Simulation summary

anatase TiO₂ (I41/amd) doped with Ge on 6.25% of the Ti sites (1.8×10²¹ cm⁻³), neutral dopants arranged periodically, fixed undoped r2SCAN cell, without spin-orbit interaction; r2SCAN meta-GGA (remark: not checked against measurements); VBM shift upon doping, with host-core alignment 0.020 eV; band-unfolding weight of the VBM state 99 %; Ge character at the top of the valence band 0.0 %; change in CBM energy due to doping, with the host atom cores as reference 0.073 eV; Bloch spectral weight of the CB edge 89 %; projection of the CBM state onto Ge 0.0 %
wurtzite CdS (P6₃mc) in which Cl replaces 6.25% of the S atoms, a dopant density of 1.2×10²¹ cm⁻³, neutral dopants in a periodic supercell, lattice constants fixed at the undoped r2SCAN+rVV10 values, without SOC; r2SCAN meta-GGA (remark: not checked against measurements); VBM shift upon doping, with host-core alignment -0.045 eV; band-unfolding weight of the VBM state 86 %; Cl character at the top of the valence band 0.3 %; change in CBM energy due to doping, with the host atom cores as reference -0.149 eV; Bloch spectral weight of the CB edge 98 %; projection of the CBM state onto Cl 2.3 %
ZnTe (F-43m) with a substitutional arsenic concentration of 1.1×10²¹ cm⁻³ (6.25% of the tellurium sublattice), neutral dopants in a periodic supercell, lattice constants fixed at the undoped r2SCAN+rVV10 values, without SOC; r2SCAN meta-GGA (remark: not checked against measurements); VBM shift upon doping, with host-core alignment 0.115 eV; band-unfolding weight of the VBM state 96 %; As character at the top of the valence band 6.7 %; change in CBM energy due to doping, with the host atom cores as reference 0.020 eV; Bloch spectral weight of the CB edge 99 %; projection of the CBM state onto As 3.4 %
Sb-doped 2H-MoS₂ (P63/mmc, 6.25% of S sites substituted, 2.3×10²¹ cm⁻³), layered bulk, neutral dopants in a periodic supercell, undoped r2SCAN+rVV10 lattice parameters, without SOC; LAK on r²SCAN+rVV10 geometries (remark: not checked against measurements; its carriers are neither clearly free nor bound); VBM shift upon doping, with host-core alignment 0.198 eV; band-unfolding weight of the VBM state 91 %; Sb character at the top of the valence band 5.5 %; VBM spin splitting (minority − majority) 0.064 eV; change in CBM energy due to doping, with the host atom cores as reference 0.010 eV; Bloch spectral weight of the CB edge 90 %